Computed values

## YAg5Zn7 in Imm2
r2SCAN meta-GGA results
imaginary part of the interband dielectric function at 0.5 eV: 194
imaginary part of the interband dielectric function at 0.75 eV: 92
imaginary part of the interband dielectric function at 1 eV: 43
imaginary part of the interband dielectric function at 1.25 eV: 25
imaginary part of the interband dielectric function at 1.5 eV: 15
imaginary part of the interband dielectric function at 2 eV: 8.6

## AlAsSe₄ in C2/c
r2SCAN+rVV10 results
electron effective mass along an axis tilted 8 degrees from [10−1]: 0.45 m0
electron effective mass along an axis tilted 8 degrees from [101]: 0.91 m0
effective electron mass in the b direction: 1.2 m0

## lithium palladium fluoride LiPdF₄ in P2₁/c
HSE06 hybrid DFT results
computed direct band gap: 2.89 eV

## Sc3GaAl2 in P4/mmm
r2SCAN meta-GGA results
enthalpy of formation: -0.52 eV/atom

## bismuth magnesium chromium oxide BiMgCrO₅ in P2₁/c
r2SCAN+U results
enthalpy of formation: -2.01 eV/atom

## (O₂)RuF₅ in Immm
HSE06 hybrid DFT results
computed band gap: 0.08 eV

## Pb2Cd(BO3)2 in C2/m
r2SCAN meta-GGA results
enthalpy of formation: -1.88 eV/atom

## C₁₈H₁₀Cl₄N₂ in P-1
r2SCAN+rVV10 results
distance to the convex hull: 303 meV atom⁻¹
cohesive energy: 5.23 eV/atom
crystallographic density Dx: 1.68 g/cm³

## D022 Pd₃Tl
r2SCAN meta-GGA results
enthalpy of formation: -0.24 eV/atom

## Hf12Al3Sn in P4/mmm, 119Sn Mössbauer spectrum
r2SCAN meta-GGA results
δ(Sn) relative to CaSnO₃ or SnO₂: 1.40 mm/s
Sn Mössbauer ΔEQ: 0.03 mm/s
principal EFG component Vzz at the Sn site: -0.32 ×10²¹ V/m²
asymmetry parameter of the electric field gradient at Sn: 0.00

## La-Mg-Ag compound La₃Mg₂Ag in P4/mmm
r2SCAN meta-GGA results
λ_dip (reflectance): 550 nm
reflectance at the dip: 53 %

## lanthanum nickel gallium silicide La₂Ni₃GaSi₄ in P-4m2
r2SCAN meta-GGA results
mean atoms-in-molecules (AIM) basin volume for La: 19.9 Å3
mean atoms-in-molecules (AIM) basin volume for Ni: 14.8 Å3
mean atoms-in-molecules (AIM) basin volume for Ga: 15.5 Å3
mean atoms-in-molecules (AIM) basin volume for Si: 16.5 Å3